Simulation summary

crystal; symmetry; system; method; remark; result
ZnGaIO6(110); P4_2nm; against: GaN; band alignment in DD-RSH-CAM (as a correction to r2SCAN+rVV10); -; "barrier for electrons from GaN by DD-RSH-CAM -3.70 eV; barrier for holes from GaN by DD-RSH-CAM 4.00 eV; limiting barrier from GaN by DD-RSH-CAM -3.70 eV"
Pb2Hf2Ge11O30(0001); P-31m; against: GaN; band alignment in DD-RSH-CAM (as a correction to r2SCAN+rVV10); about 1.6 eV more on a face of like energy; "barrier for electrons from GaN by DD-RSH-CAM -4.99 eV; limiting barrier from GaN by DD-RSH-CAM -4.99 eV"